{"formula": "Na2Re2AsP", "sg": "P4mm", "case": "+1.5% biaxial strain in the (001) plane", "xc": "DFT-PBE", "density of states within about 0.2 eV of the Fermi level [states/eV per atom]": 0.532, "energy relative to the unstrained cell [meV/atom]": 5.003, "mean in-plane stress, positive in tension [GPa]": 2.819}
{"formula": "vanadium niobium selenide VNbSe4", "sg": "P-6m2", "case": "+1.6% biaxial strain parallel to (0001)", "xc": "DFT-r2SCAN", "density of states within about 0.2 eV of the Fermi level [states/eV per atom]": 0.491, "spin polarisation near the Fermi level [%]": 11.54, "largest spin moment on one atom [μB]": 1.126}
{"formula": "MoIr intermetallic", "sg": "R-3m", "case": "+4.5% (0001) biaxial strain, out-of-plane dimension fixed", "xc": "PBE+SOC", "density of states within about 0.2 eV of the Fermi level [states/eV per atom]": 0.894, "mean Fermi velocity [10⁵ m/s]": 5.438}
{"formula": "Ta", "sg": "Im-3m", "case": "at 20 GPa", "xc": "DFT-PBE", "density of states within about 0.2 eV of the Fermi level [states/eV per atom]": 1.228, "mean Fermi velocity [10⁵ m/s]": 6.549, "Drude plasma energy (mean over directions) [eV]": 9.622, "resistivity times mean free path, ρλ (mean over directions) [10⁻¹⁶ Ω m²]": 3.935, "measured": "Ta (Im-3m) at ambient pressure: plasma energy = 6.2 eV"}